Relaxed structures from a DFT study of a Ge dangling bond (backed by three Si) near the interface of SiO2 on relaxed Si0.75Ge0.25(001)

They can include metastable forms and reference structures, such as a clean host or a free molecule. Learned potentials proposed many of the starting structures, and made any amorphous part.

A reaction's end (Ge24H4O72Si112, charge +1, net moment 1 μB), relaxed in r2SCAN:
212
Lattice="10.9898 0 0 0 10.9898 0 0.0872 0.6446 30.3031" pbc="T T T"
O 10.583 5.252 0.129
O 10.865 0.43 0.356
O 5.329 9.162 0.404
O 3.523 10.975 0.36
Ge 6.592 1.284 0.514
Ge 1.766 7.239 0.478
Si 10.126 10.028 0.639
Si 4.687 4.704 0.699
Si 6.564 6.261 0.705
Si 0.971 1.576 0.857
Si 9.477 4.347 0.899
H 8.95 10.257 1.649
Si 5.765 8.244 1.7
Si 2.753 0.412 1.784
Si 2.887 5.681 1.893
Si 0.225 8.409 1.927
Si 5.594 2.936 1.967
Si 7.979 0.394 2.224
Si 10.829 2.997 2.209
Si 8.189 5.665 2.256
Si 4.208 7.114 3.225
Si 1.566 9.838 3.231
Si 4.133 1.624 3.274
Si 1.44 4.362 3.29
Si 9.669 7.161 3.306
Si 6.848 9.673 3.332
Si 9.555 1.587 3.525
Si 6.923 4.18 3.495
Si 2.865 8.465 4.649
Ge 0.069 0.127 4.675
Ge 5.453 0.149 4.658
Si 2.788 2.987 4.672
Ge 0.042 5.728 4.681
Ge 5.492 5.67 4.696
Si 8.331 8.478 4.721
Si 8.265 2.93 4.913
Ge 1.433 1.591 6.077
Si 4.121 4.311 6.111
Si 9.68 4.341 6.141
Ge 1.456 7.116 6.076
Ge 6.942 7.062 6.084
Si 4.135 9.793 6.113
Si 9.673 9.795 6.128
Ge 6.862 1.506 6.161
Si 2.793 0.184 7.474
Si 8.308 0.162 7.497
Si 5.49 2.944 7.487
Si 0.048 2.957 7.476
Si 2.786 5.691 7.471
Si 8.302 5.686 7.494
Si 0.047 8.446 7.491
Si 5.537 8.451 7.455
Si 4.133 1.576 8.84
Si 9.658 1.582 8.823
Si 1.43 4.306 8.823
Si 6.922 4.288 8.82
Si 4.156 7.081 8.805
Si 9.648 7.078 8.838
Si 1.432 9.803 8.841
Si 6.923 9.789 8.824
Si 8.309 2.946 10.188
Si 2.8 2.964 10.194
Ge 5.514 5.673 10.18
Ge 11.004 5.651 10.198
Si 2.814 8.44 10.197
Si 8.278 8.449 10.188
Ge 0.04 11.181 10.217
Ge 5.537 11.177 10.203
Ge 1.448 1.615 11.628
Ge 6.947 1.6 11.623
Si 4.143 4.304 11.588
Si 9.638 4.277 11.61
Ge 1.435 7.038 11.591
Ge 6.908 7.076 11.594
Si 4.167 9.792 11.589
Si 9.622 9.792 11.568
Si 8.275 5.661 12.943
Si 10.968 8.403 12.896
Si 0.039 2.978 13.017
Si 5.546 3.018 12.966
Si 2.782 5.618 12.993
Si 5.499 8.43 12.985
Si 2.854 11.187 12.953
Si 8.324 11.165 12.979
Si 1.374 9.791 14.143
Si 4.248 1.605 14.301
Si 9.653 1.604 14.339
Si 9.65 6.988 14.288
Si 4.08 7.054 14.318
Si 6.963 9.75 14.294
Si 1.437 4.281 14.439
Si 6.872 4.418 14.365
Si 8.283 3.033 15.635
Si 2.642 8.428 15.566
Si 8.331 8.38 15.648
Ge 0.071 11.146 15.636
Si 2.821 2.835 15.75
Ge 5.67 11.18 15.66
Ge 0.057 5.731 15.816
Ge 5.465 5.819 15.802
Ge 3.743 10.153 16.711
Si 2.004 0.828 16.844
Si 10.112 9.343 16.844
Si 7.102 1.589 17
Si 0.876 7.709 16.968
Si 4.198 4.241 17.086
Ge 9.745 4.146 17.187
Si 6.887 7.259 17.154
H 10.754 3.079 17.63
O 8.354 0.962 17.889
O 7.529 6.127 18.124
O 3.268 5.08 18.195
O 6.313 8.403 18.196
H 3.937 9.749 18.16
Si 5.46 2.625 18.277
O 9.711 9.758 18.395
O 1.829 0.684 18.506
O 1.107 7.608 18.617
O 4.332 1.502 18.694
Si 8.732 5.426 18.941
Si 8.826 10.941 19.055
O 0.86 5.122 19.317
Si 2.885 1.514 19.419
O 2.225 2.967 19.388
Si 2.353 4.543 19.422
O 9.752 6.595 19.451
O 6.088 3.14 19.679
Si 0.364 6.623 19.666
Si 6.453 9.078 19.665
O 7.463 10.332 19.679
O 9.717 0.72 20.184
O 4.998 9.597 20.189
O 8.075 4.738 20.261
Si 6.62 4.214 20.743
O 5.535 5.407 20.836
O 6.998 8.017 20.78
O 3.111 1.065 20.942
O 2.962 4.924 20.86
O 3.797 7.386 20.895
O 0.767 6.942 21.193
Si 4.113 5.89 21.413
Si 4.19 8.868 21.398
Si 10.241 11.285 21.659
O 2.859 9.651 21.849
O 9.919 9.707 21.791
O 0.83 11.455 21.964
Si 2.417 11.193 22.11
O 6.763 3.456 22.153
Si 6.737 8.046 22.385
O 5.264 8.703 22.629
Si 0.451 6.655 22.746
O 9.403 1.096 22.783
O 6.845 6.543 22.948
O 4.054 5.84 23.024
O 10.949 5.158 23.121
O 10.129 7.497 23.13
Si 9.452 8.936 23.122
O 7.843 8.916 23.172
O 2.966 0.6 23.576
O 1.763 6.996 23.641
O 4.965 2.259 23.743
Si 6.337 3.091 23.661
Si 9.032 1.824 24.173
Si 3.106 6.316 24.247
O 7.463 2.126 24.272
O 9.874 3.173 24.274
Si 10.035 4.753 24.399
Si 7.051 5.87 24.403
O 9.99 9.63 24.448
O 6.22 4.481 24.495
O 8.613 5.508 24.537
Si 3.92 1.39 24.611
O 2.767 5.02 25.139
O 3.903 7.378 25.175
O 3.003 2.42 25.449
O 9.377 0.938 25.477
O 6.512 6.93 25.517
Si 10.102 10.529 25.74
O 4.657 11.414 25.703
O 10.823 5.092 25.767
O 0.692 10.73 26.013
Si 3.143 3.85 26.168
Si 5.146 7.502 26.209
O 5.251 9.047 26.693
O 4.593 4.048 26.855
O 9.432 9.794 27.032
Si 4.51 10.455 27.008
Si 10.559 5.041 27.345
O 2.932 10.22 27.288
O 2.156 3.872 27.425
Si 1.47 10.85 27.417
O 4.892 6.587 27.527
O 9.068 5.564 27.717
O 1.434 1.389 27.885
O 10.71 3.527 27.951
Si 5.127 5.052 27.996
O 0.653 6.059 28.02
O 6.683 4.644 28.157
Si 1.196 2.923 28.274
O 5.076 11.109 28.408
Si 10.074 9.474 28.465
O 0.638 9.973 28.507
Si 7.94 5.364 28.849
O 10.094 7.937 28.898
Si 0.297 6.914 29.344
O 4.411 4.899 29.449
O 7.4 6.766 29.513
O 9.308 10.288 29.653
O 1.541 3.054 29.845
O 8.542 4.41 30.041
Si 5.072 11.241 30.035
H 2.842 8.926 30.271

A reaction's end (Ge24H4O72Si112, charge +1, net moment 1 μB), relaxed in r2SCAN:
212
Lattice="10.9898 0 0 0 10.9898 0 0.0872 0.6446 30.3031" pbc="T T T"
H 2.69 8.354 0.011
O 10.569 5.255 0.117
O 10.942 0.367 0.295
O 5.338 9.13 0.393
O 3.549 10.959 0.39
Ge 6.648 1.214 0.529
Ge 1.653 7.356 0.511
Si 4.563 4.993 0.58
Si 6.61 6.274 0.718
Si 0.98 1.53 0.826
Si 9.873 10.203 0.766
Si 9.491 4.321 0.887
H 4.649 3.617 1.439
Si 5.787 8.248 1.709
Si 2.75 0.379 1.801
Si 2.782 5.782 1.905
Si 0.082 8.512 1.928
Si 8.232 0.226 2.048
Si 5.741 2.688 2.154
Si 10.838 2.955 2.186
Si 8.212 5.63 2.268
Si 4.215 7.12 3.226
Si 1.537 9.816 3.239
Si 1.442 4.321 3.276
Si 9.686 7.138 3.324
Si 6.956 9.671 3.265
Si 4.12 1.516 3.357
Si 9.544 1.554 3.497
Si 6.941 4.184 3.536
Si 2.859 8.455 4.65
Ge 0.076 0.133 4.679
Si 2.798 2.965 4.685
Ge 0.055 5.689 4.681
Ge 5.477 5.659 4.706
Si 8.341 8.444 4.726
Ge 5.528 11.054 4.66
Si 8.291 2.891 4.916
Ge 1.434 1.576 6.091
Si 4.125 4.29 6.123
Si 9.689 4.316 6.146
Ge 6.944 7.048 6.089
Ge 1.464 7.09 6.073
Si 4.155 9.759 6.113
Si 9.684 9.78 6.121
Ge 6.877 1.478 6.163
Si 2.813 0.168 7.468
Si 0.054 2.939 7.489
Si 5.502 2.919 7.486
Si 2.789 5.673 7.479
Si 8.309 5.667 7.492
Si 0.055 8.428 7.485
Si 5.54 8.423 7.469
Si 8.322 11.128 7.503
Si 4.144 1.557 8.842
Si 9.668 1.558 8.831
Si 1.435 4.289 8.832
Si 6.934 4.266 8.819
Si 4.162 7.055 8.816
Si 9.655 7.062 8.835
Si 1.449 9.783 8.833
Si 6.931 9.769 8.826
Si 2.809 2.945 10.196
Si 8.319 2.926 10.191
Ge 5.525 5.649 10.184
Ge 11.009 5.637 10.201
Si 2.822 8.422 10.199
Si 8.287 8.431 10.189
Ge 0.056 11.159 10.217
Ge 5.547 11.16 10.205
Ge 1.459 1.597 11.63
Ge 6.956 1.583 11.625
Si 4.152 4.284 11.591
Si 9.646 4.261 11.612
Ge 1.441 7.023 11.593
Ge 6.918 7.058 11.595
Si 4.175 9.776 11.591
Si 9.633 9.774 11.568
Si 8.284 5.646 12.945
Si 10.977 8.389 12.898
Si 0.049 2.962 13.017
Si 5.555 3 12.97
Si 2.79 5.603 12.992
Si 5.509 8.415 12.984
Si 8.336 11.149 12.979
Si 2.865 11.172 12.957
Si 1.382 9.777 14.143
Si 4.26 1.589 14.305
Si 9.662 1.59 14.339
Si 4.088 7.04 14.315
Si 9.66 6.973 14.289
Si 6.973 9.736 14.293
Si 1.446 4.265 14.44
Si 6.88 4.402 14.366
Si 8.292 3.019 15.635
Si 2.651 8.415 15.564
Si 8.343 8.367 15.646
Ge 0.081 11.134 15.637
Ge 5.681 11.165 15.664
Si 2.833 2.822 15.752
Ge 0.067 5.718 15.816
Ge 5.472 5.807 15.798
Ge 3.752 10.139 16.711
Si 2.014 0.815 16.844
Si 10.121 9.332 16.846
Si 7.113 1.578 17.003
Si 0.885 7.697 16.965
Si 4.206 4.233 17.087
Si 6.893 7.25 17.144
Ge 9.751 4.136 17.187
H 10.758 3.071 17.637
O 8.367 0.957 17.893
O 7.53 6.121 18.121
O 3.271 5.073 18.191
O 6.315 8.401 18.176
H 3.939 9.736 18.161
Si 5.472 2.62 18.279
O 9.723 9.751 18.397
O 1.841 0.672 18.507
O 1.118 7.599 18.613
O 4.341 1.497 18.688
Si 8.736 5.422 18.936
Si 8.837 10.933 19.059
O 0.862 5.115 19.318
Si 2.896 1.508 19.415
O 2.229 2.959 19.38
Si 2.355 4.535 19.419
O 9.756 6.592 19.44
Si 6.457 9.07 19.648
O 6.099 3.13 19.684
Si 0.368 6.618 19.662
O 7.469 10.322 19.672
O 9.723 0.709 20.192
O 5.003 9.588 20.176
O 8.08 4.738 20.258
Si 6.625 4.213 20.741
O 5.534 5.403 20.823
O 7 7.999 20.753
O 3.132 1.067 20.938
O 2.963 4.915 20.858
O 3.789 7.38 20.883
O 0.763 6.946 21.188
Si 4.113 5.886 21.402
Si 4.193 8.86 21.386
Si 10.258 11.293 21.669
O 2.873 9.655 21.847
O 9.944 9.717 21.823
O 0.849 0.478 21.956
Si 2.434 11.199 22.107
O 6.77 3.468 22.157
Si 6.745 8.03 22.357
O 5.271 8.679 22.61
Si 0.461 6.672 22.745
O 9.426 1.113 22.791
O 6.869 6.527 22.919
O 4.06 5.839 23.016
O 10.975 5.173 23.135
O 10.141 7.509 23.143
O 7.839 8.91 23.141
Si 9.448 8.941 23.14
O 2.983 0.611 23.573
O 1.781 7.028 23.622
Si 6.354 3.104 23.668
O 4.981 2.275 23.753
Si 9.054 1.838 24.182
Si 3.119 6.345 24.232
O 7.483 2.139 24.275
O 9.891 3.19 24.28
Si 10.057 4.768 24.409
Si 7.077 5.884 24.387
O 6.246 4.496 24.502
O 8.637 5.527 24.54
O 9.92 9.617 24.496
Si 3.919 1.417 24.61
O 2.767 5.069 25.148
O 3.925 7.415 25.139
O 2.991 2.463 25.416
O 9.402 0.96 25.488
O 6.536 6.971 25.476
O 4.638 11.455 25.724
O 10.84 5.101 25.782
Si 10.086 10.531 25.773
O 0.687 10.694 26.013
Si 3.133 3.88 26.155
Si 5.172 7.545 26.165
O 5.262 9.084 26.667
O 4.592 4.069 26.837
Si 4.501 10.475 27.013
O 9.412 9.845 27.083
O 2.928 10.22 27.301
O 2.161 3.894 27.424
Si 10.575 5.064 27.36
Si 1.457 10.843 27.421
O 4.929 6.621 27.479
O 9.07 5.566 27.719
O 1.432 1.403 27.831
Si 5.144 5.089 27.946
O 10.73 3.558 27.985
O 0.642 6.113 28.028
O 6.681 4.646 28.155
Si 1.213 2.925 28.271
O 5.075 11.111 28.418
Si 10.05 9.533 28.529
O 0.626 9.99 28.523
Si 7.947 5.352 28.848
O 10.051 7.978 28.928
O 4.396 5.002 29.404
Si 0.259 6.96 29.354
O 7.403 6.751 29.52
O 9.246 10.331 29.684
O 1.593 3.026 29.837
O 8.538 4.393 30.039
Si 5.086 11.223 30.046

A reaction's end (Ge24H4O72Si112, charge +1, net moment 1 μB), relaxed in r2SCAN:
212
Lattice="10.9898 0 0 0 10.9898 0 0.0872 0.6446 30.3031" pbc="T T T"
H 2.736 8.353 0.034
O 10.645 5.256 0.139
O 10.912 0.379 0.312
O 5.285 9.124 0.426
O 3.507 10.953 0.382
Ge 6.602 1.206 0.527
Ge 1.727 7.323 0.524
Si 4.688 4.704 0.691
Si 6.573 6.262 0.709
Si 0.953 1.546 0.823
Si 9.861 10.195 0.768
Si 9.51 4.366 0.877
Si 5.769 8.234 1.719
Si 2.738 0.401 1.795
Si 5.592 2.907 1.929
Si 2.87 5.701 1.876
Si 0.109 8.497 1.912
Si 8.197 0.212 2.041
Si 10.82 2.975 2.196
Si 8.208 5.663 2.255
Si 4.203 7.104 3.221
Si 1.53 9.829 3.222
Si 4.145 1.615 3.257
Si 1.445 4.342 3.258
Si 9.687 7.151 3.308
Si 6.942 9.67 3.264
Si 9.519 1.553 3.472
Si 6.924 4.161 3.455
Ge 5.501 0.119 4.603
Si 2.856 8.461 4.637
Ge 0.065 0.142 4.667
Si 2.799 2.972 4.658
Ge 0.051 5.702 4.67
Ge 5.497 5.658 4.679
Si 8.332 8.453 4.721
Si 8.267 2.912 4.885
Ge 6.867 1.488 6.129
Ge 1.438 1.584 6.063
Si 4.13 4.298 6.092
Si 9.68 4.32 6.116
Ge 6.944 7.045 6.073
Ge 1.461 7.1 6.057
Si 4.158 9.788 6.069
Si 9.68 9.788 6.106
Si 5.536 8.439 7.445
Si 2.811 0.172 7.453
Si 0.052 2.946 7.47
Si 5.496 2.928 7.475
Si 2.794 5.68 7.465
Si 8.306 5.669 7.486
Si 0.052 8.435 7.481
Si 8.311 11.139 7.488
Si 4.14 1.563 8.826
Si 9.662 1.569 8.809
Si 1.434 4.295 8.811
Si 6.929 4.272 8.805
Si 4.16 7.071 8.794
Si 9.651 7.065 8.823
Si 1.448 9.79 8.819
Si 6.925 9.776 8.809
Si 8.315 2.932 10.188
Si 2.804 2.951 10.19
Ge 11.01 5.643 10.196
Ge 5.521 5.661 10.178
Si 2.819 8.429 10.197
Si 8.281 8.436 10.184
Ge 0.051 11.168 10.209
Ge 5.542 11.165 10.201
Ge 1.454 1.602 11.622
Ge 6.952 1.587 11.618
Si 4.148 4.293 11.581
Si 9.644 4.268 11.604
Ge 1.44 7.027 11.586
Ge 6.913 7.065 11.59
Si 4.173 9.781 11.584
Si 9.63 9.78 11.557
Si 8.282 5.652 12.947
Si 10.974 8.394 12.898
Si 0.045 2.968 13.018
Si 5.552 3.007 12.968
Si 2.787 5.608 12.994
Si 5.505 8.42 12.988
Si 2.861 11.176 12.956
Si 8.333 11.152 12.979
Si 1.381 9.78 14.143
Si 4.256 1.593 14.302
Si 9.66 1.591 14.338
Si 4.084 7.044 14.317
Si 9.657 6.98 14.29
Si 6.973 9.739 14.294
Si 1.443 4.27 14.44
Si 6.878 4.406 14.365
Si 8.29 3.021 15.638
Si 2.647 8.418 15.57
Ge 0.081 11.136 15.64
Si 8.34 8.372 15.655
Ge 5.68 11.17 15.666
Si 2.83 2.824 15.752
Ge 0.062 5.721 15.822
Ge 5.47 5.81 15.801
Ge 3.752 10.143 16.714
Si 2.014 0.818 16.851
Si 10.118 9.338 16.856
Si 7.113 1.58 17.011
Si 0.881 7.701 16.975
Si 4.202 4.235 17.087
Ge 9.747 4.136 17.193
Si 6.889 7.252 17.154
H 10.751 3.066 17.636
O 8.364 0.962 17.904
O 7.527 6.115 18.12
O 3.266 5.078 18.184
O 6.317 8.4 18.189
H 3.945 9.738 18.163
Si 5.467 2.622 18.282
O 9.725 9.762 18.404
O 1.841 0.672 18.511
O 1.113 7.599 18.621
O 4.34 1.497 18.692
Si 8.73 5.421 18.944
Si 8.835 10.939 19.073
O 0.858 5.113 19.309
Si 2.894 1.509 19.423
O 2.232 2.961 19.37
Si 2.353 4.537 19.415
O 9.752 6.592 19.439
O 6.097 3.139 19.68
Si 0.364 6.613 19.667
Si 6.456 9.07 19.663
O 7.469 10.321 19.679
O 9.716 0.716 20.208
O 5.001 9.592 20.18
O 8.075 4.739 20.265
Si 6.618 4.215 20.749
O 5.531 5.407 20.828
O 6.994 8 20.77
O 3.127 1.073 20.946
O 2.963 4.917 20.851
O 3.787 7.384 20.876
O 0.758 6.926 21.193
Si 4.107 5.892 21.404
Si 4.186 8.862 21.389
Si 10.253 11.301 21.688
O 2.863 9.655 21.839
O 9.932 9.726 21.837
O 0.847 0.48 21.961
Si 2.431 11.199 22.116
O 6.756 3.459 22.157
Si 6.734 8.033 22.377
O 5.258 8.685 22.616
Si 0.435 6.646 22.749
O 9.436 1.132 22.81
O 6.852 6.533 22.943
O 4.046 5.848 23.013
O 10.928 5.149 23.122
O 10.116 7.494 23.123
Si 9.439 8.934 23.147
O 7.829 8.918 23.153
O 2.983 0.596 23.582
O 1.751 6.988 23.635
Si 6.341 3.097 23.672
O 4.98 2.249 23.754
Si 9.052 1.835 24.213
Si 3.102 6.322 24.241
O 7.485 2.155 24.281
O 9.904 3.176 24.36
Si 10.038 4.763 24.425
Si 7.046 5.874 24.409
O 6.206 4.49 24.495
O 9.929 9.589 24.505
Si 3.927 1.392 24.626
O 8.603 5.497 24.55
O 2.784 5.027 25.137
O 3.895 7.398 25.151
O 3.003 2.432 25.442
O 9.36 0.919 25.5
O 6.499 6.947 25.506
O 4.655 11.425 25.727
O 10.841 5.162 25.768
Si 10.072 10.504 25.786
O 0.669 10.696 26.02
Si 3.15 3.857 26.17
Si 5.13 7.516 26.199
O 5.223 9.055 26.697
O 4.604 4.039 26.854
Si 4.492 10.464 27.032
O 9.412 9.799 27.092
Si 10.576 5.121 27.348
O 2.91 10.254 27.304
O 2.159 3.896 27.423
Si 1.436 10.863 27.428
O 4.865 6.588 27.502
O 9.081 5.65 27.699
O 1.375 1.423 27.828
O 10.713 3.607 27.961
Si 5.137 5.063 27.98
O 0.664 6.145 28.021
O 6.706 4.699 28.119
Si 1.182 2.951 28.262
O 5.067 11.094 28.435
Si 10.052 9.522 28.545
O 0.62 10.002 28.534
Si 7.95 5.431 28.823
O 10.078 7.979 28.984
O 4.434 4.903 29.437
Si 0.309 6.971 29.368
O 7.381 6.812 29.505
H 7.408 2.396 29.609
O 9.235 10.331 29.684
O 1.547 3.044 29.832
O 8.567 4.485 30.01
Si 5.064 11.221 30.067

A reaction's end (Ge24H4O72Si112, charge +1, net moment 1 μB), relaxed in r2SCAN:
212
Lattice="10.9898 0 0 0 10.9898 0 0.0872 0.6446 30.3031" pbc="T T T"
O 10.593 5.242 0.125
O 10.873 0.419 0.34
O 5.298 9.155 0.406
O 3.464 10.935 0.35
Ge 6.503 1.277 0.451
Ge 1.705 7.308 0.504
Si 4.677 4.71 0.691
Si 6.56 6.255 0.697
Si 9.882 10.176 0.741
Si 0.961 1.553 0.84
Si 9.473 4.365 0.9
Si 5.752 8.227 1.686
Si 7.999 0.038 1.821
Si 2.733 0.395 1.784
Si 2.877 5.725 1.87
Si 0.113 8.495 1.908
Si 5.586 2.931 1.955
Si 10.891 3.045 2.185
Si 8.19 5.681 2.257
H 8.581 1.227 2.71
Si 4.215 7.109 3.223
Si 1.554 9.813 3.216
Si 4.143 1.605 3.253
Si 1.488 4.391 3.289
Si 9.687 7.157 3.311
Si 6.882 9.637 3.295
Si 6.939 4.169 3.475
Si 9.772 1.759 3.713
Ge 5.495 0.138 4.611
Si 2.873 8.464 4.641
Si 2.813 2.98 4.66
Ge 0.062 5.729 4.679
Ge 5.504 5.659 4.686
Si 8.341 8.457 4.718
Ge 0.114 11.075 4.708
Si 8.266 2.977 4.965
Ge 1.454 1.609 6.089
Si 4.135 4.307 6.107
Ge 1.469 7.119 6.076
Ge 6.942 7.061 6.084
Si 4.16 9.801 6.085
Si 9.665 9.786 6.135
Ge 6.872 1.49 6.152
Si 9.704 4.378 6.171
Si 5.538 8.453 7.447
Si 2.818 0.185 7.466
Si 8.315 0.162 7.504
Si 5.503 2.939 7.479
Si 0.057 2.965 7.488
Si 2.797 5.689 7.468
Si 8.307 5.707 7.511
Si 0.057 8.446 7.491
Si 4.148 1.579 8.839
Si 9.667 1.582 8.826
Si 1.443 4.31 8.829
Si 6.933 4.286 8.817
Si 4.164 7.081 8.802
Si 1.448 9.806 8.833
Si 6.926 9.785 8.823
Si 9.658 7.089 8.85
Si 8.318 2.945 10.19
Si 2.811 2.963 10.195
Ge 5.522 5.672 10.176
Ge 11.012 5.653 10.202
Si 2.821 8.439 10.194
Si 8.284 8.454 10.194
Ge 0.054 11.18 10.215
Ge 5.544 11.176 10.203
Ge 1.458 1.614 11.628
Ge 6.955 1.598 11.623
Si 4.152 4.305 11.587
Si 9.645 4.277 11.611
Ge 1.442 7.04 11.592
Ge 6.915 7.074 11.594
Si 4.173 9.79 11.588
Si 9.632 9.794 11.569
Si 8.282 5.66 12.944
Si 10.974 8.402 12.897
Si 0.046 2.977 13.016
Si 5.553 3.016 12.965
Si 2.788 5.617 12.992
Si 5.505 8.428 12.983
Si 2.86 11.184 12.953
Si 8.332 11.165 12.979
Si 1.379 9.788 14.144
Si 4.255 1.602 14.299
Si 9.659 1.603 14.339
Si 9.657 6.986 14.289
Si 4.085 7.052 14.317
Si 6.97 9.747 14.291
Si 1.443 4.279 14.438
Si 6.879 4.414 14.364
Si 8.288 3.029 15.636
Si 2.646 8.424 15.567
Si 8.336 8.377 15.648
Ge 0.075 11.142 15.636
Si 2.826 2.829 15.745
Ge 5.676 11.176 15.657
Ge 0.062 5.728 15.818
Ge 5.468 5.814 15.797
Ge 3.75 10.15 16.707
Si 2.009 0.823 16.84
Si 10.115 9.34 16.847
Si 7.106 1.585 17
Si 0.88 7.706 16.972
Si 4.199 4.237 17.08
Si 6.888 7.253 17.149
Ge 9.748 4.141 17.188
H 10.756 3.073 17.63
O 8.356 0.96 17.892
O 7.529 6.12 18.117
O 3.264 5.076 18.182
O 6.31 8.396 18.189
H 3.943 9.749 18.158
Si 5.461 2.622 18.272
O 9.715 9.757 18.396
O 1.834 0.674 18.501
O 1.109 7.604 18.62
O 4.334 1.499 18.69
Si 8.731 5.423 18.939
Si 8.825 10.936 19.059
O 0.856 5.116 19.306
Si 2.886 1.509 19.415
O 2.222 2.96 19.371
Si 2.349 4.536 19.41
O 9.75 6.593 19.444
O 6.092 3.141 19.67
Si 0.362 6.615 19.665
Si 6.45 9.069 19.66
O 7.459 10.323 19.673
O 9.708 0.712 20.194
O 4.995 9.588 20.181
O 8.073 4.739 20.26
Si 6.615 4.217 20.737
O 2.959 4.913 20.848
O 5.529 5.41 20.821
O 6.994 8.005 20.772
O 3.112 1.064 20.937
O 3.782 7.38 20.882
O 0.759 6.922 21.194
Si 4.105 5.886 21.4
Si 4.183 8.859 21.39
Si 10.239 11.284 21.67
O 2.856 9.648 21.839
O 9.922 9.706 21.813
O 0.83 0.467 21.954
O 6.747 3.459 22.146
Si 2.415 11.19 22.104
Si 6.732 8.034 22.377
O 5.256 8.685 22.618
Si 0.437 6.637 22.748
O 9.41 1.103 22.794
O 6.847 6.531 22.939
O 4.046 5.833 23.011
O 10.933 5.14 23.124
O 10.117 7.484 23.127
Si 9.442 8.925 23.134
O 7.832 8.909 23.162
O 2.961 0.594 23.571
O 1.752 6.976 23.64
O 4.957 2.253 23.739
Si 6.324 3.092 23.655
Si 9.025 1.819 24.188
Si 3.1 6.299 24.239
O 7.459 2.139 24.263
O 9.884 3.156 24.321
Si 10.032 4.741 24.413
Si 7.046 5.862 24.398
O 6.201 4.481 24.488
O 8.603 5.484 24.54
O 9.959 9.598 24.477
Si 3.915 1.38 24.608
O 2.772 4.999 25.128
O 3.896 7.36 25.165
O 9.325 0.911 25.484
O 3 2.405 25.454
O 6.508 6.926 25.507
O 4.654 11.397 25.689
O 10.824 5.11 25.771
Si 10.067 10.512 25.762
O 0.656 10.744 26.012
Si 3.144 3.837 26.167
Si 5.139 7.487 26.2
O 5.233 9.031 26.682
O 4.596 4.03 26.852
Si 4.481 10.434 26.988
O 9.415 9.786 27.062
O 2.9 10.204 27.247
O 2.159 3.878 27.425
Si 10.567 5.058 27.351
Si 1.446 10.849 27.41
O 4.892 6.57 27.516
O 9.071 5.568 27.722
O 1.439 1.392 27.872
O 10.718 3.543 27.957
Si 5.131 5.037 27.99
O 0.649 6.09 28.023
O 6.688 4.633 28.152
Si 1.2 2.923 28.272
O 5.028 11.078 28.397
Si 10.06 9.498 28.508
O 0.627 9.978 28.509
Si 7.941 5.357 28.847
O 10.072 7.955 28.938
O 4.416 4.888 29.445
Si 0.285 6.937 29.353
O 7.392 6.757 29.508
O 9.26 10.312 29.656
O 1.547 3.048 29.845
O 8.541 4.411 30.05
Si 5.015 11.223 30.02
H 2.796 8.977 30.294
